Calculated properties

compound; system; theory; remark; net per-cycle Ni growth at 100 °C [atoms/nm²]; net per-cycle Si growth at 100 °C [atoms/nm²]
thermal ALD NiSi grown on (010) NiSi terminated by both Ni and Si (b < a < c) with Ni(tmeda)Cl2 and SiH3CH3 dosed in that order; doses: 10 Pa for 2 s then 100 Pa for 10 s, with 5 s purges, tmeda: tetramethylethylenediamine; a mean-field microkinetic model on rev-vdW-DF2 (worse than guessing on published processes); "this model missed its lab check; growth from the precursor alone may be false; the model has no sink for the precursor's carbon, so any that stays limits growth; some by-products' volatility is assumed; saturation is unsure, as dense layers rebuild the surface; no growth of NiSi, with solid C favoured; that may be false, as this functional puts deposition too far uphill; not yet steady"; 0.00; 0.00